Calculations on BiCa2SbO6 (P21/c) (temperature: 600, bands: hse06, doping: 21) with r2SCAN's bands fitted to HSE06's (with spin-orbit coupling) yield a band gap of the bands used, in HSE06 with spin-orbit coupling, negative for an overlap of 3.12 eV. With r2SCAN's bands fitted to HSE06's (with spin-orbit coupling), we obtain for Hf3NiS6 (R-3) a band gap of the bands used, in HSE06 with spin-orbit coupling, negative for an overlap of -0.03 eV. Calculations on Ru2GeSi (P21) (temperature: 600, bands: hse06, doping: 19) with r2SCAN's bands fitted to HSE06's (with spin-orbit coupling) yield a band gap of the bands used, in HSE06 with spin-orbit coupling, negative for an overlap of 0.53 eV. With r2SCAN's bands fitted to HSE06's (with spin-orbit coupling), we obtain for CuAgB2Se4 (P2221) (temperature: 900, bands: hse06, doping: 19) a band gap of the bands used, in HSE06 with spin-orbit coupling, negative for an overlap of 2.41 eV. Calculations on MoTiTeSeS2 (P-3m1) (temperature: 300, bands: hse06, doping: 20) with r2SCAN's bands fitted to HSE06's (with spin-orbit coupling) yield a band gap of the bands used, in HSE06 with spin-orbit coupling, negative for an overlap of 0.06 eV. With r2SCAN's bands fitted to HSE06's (with spin-orbit coupling), we obtain for RaSr2PbTe4 (Pmmm) (temperature: 600, bands: hse06, doping: 21) a band gap of the bands used, in HSE06 with spin-orbit coupling, negative for an overlap of 1.75 eV. With r2SCAN's bands fitted to HSE06's (with spin-orbit coupling), we obtain for PbMg3O (Pm-3m) (temperature: 300, bands: hse06, doping: 20) a band gap of the bands used, in HSE06 with spin-orbit coupling, negative for an overlap of -0.26 eV. Calculations on RhPTe (P213) (temperature: 600, bands: hse06, doping: 21) with r2SCAN's bands fitted to HSE06's (with spin-orbit coupling) yield a band gap of the bands used, in HSE06 with spin-orbit coupling, negative for an overlap of 1.16 eV. Calculations on MoCu2O4 (P2/c) (temperature: 900, bands: hse06, doping: 19) with r2SCAN's bands fitted to HSE06's (with spin-orbit coupling) yield a band gap of the bands used, in HSE06 with spin-orbit coupling, negative for an overlap of 2.13 eV. With r2SCAN's bands fitted to HSE06's (with spin-orbit coupling), we obtain for thallium indium selenide (R3m) (temperature: 300, bands: hse06, doping: 19) a band gap of the bands used, in HSE06 with spin-orbit coupling, negative for an overlap of 0.57 eV. Calculations on SnPt2SiSe2 (R3) (temperature: 900, bands: hse06, doping: 19) with r2SCAN's bands fitted to HSE06's (with spin-orbit coupling) yield a band gap of the bands used, in HSE06 with spin-orbit coupling, negative for an overlap of 1.05 eV. Calculations on PbBa3O (P63/mmc) (temperature: 300, bands: hse06, doping: 20) with r2SCAN's bands fitted to HSE06's (with spin-orbit coupling) yield a band gap of the bands used, in HSE06 with spin-orbit coupling, negative for an overlap of 0.16 eV.